With DD-PBE0 on HSE06 geometries, we obtain for the Ga_Al–V_Al complex in aluminum nitride (charge -1, spin 1, about C1 symmetry, nucleus: Al with 4 N at 1.86 to 1.89 Å, 1.89 Å from the atom with the most spin) a quadrupole coupling eQVzz/h of ²⁷Al of 4.21 MHz and a net spin on the atom (in its Voronoi cell) of 0.004 electrons.

Calculations on Mg on Al's site next to Mg on Al's site in α-Al2O3 in R-3c (charge 0, spin 1, about Ci symmetry, nucleus: Al with 6 O at 1.83 to 1.98 Å, 1.96 Å from the atom with the most spin, mean of 2 alike) with PBEsol on HSE06 geometries yield a quadrupole coupling eQVzz/h of ²⁷Al of 3.04 MHz and a net spin on the atom (in its Voronoi cell) of -0.003 electrons.

Calculations on the Al_Zr–V_O complex in HZO in Pc (polar orthorhombic phase, Hf and Zr in alternate (001) planes, charge 0, spin 1/2, on the O site with 2 Hf and 2 Zr at a mean 2.19 Å, about C1 symmetry, nucleus: Al with 6 O at 1.90 to 2.14 Å, part of the defect, 3.8 Å from the atom with the most spin) with r2SCAN on HSE06 geometries yield a quadrupole coupling eQVzz/h of ²⁷Al of -4.07 MHz and a net spin on the atom (in its Voronoi cell) of 0.002 electrons.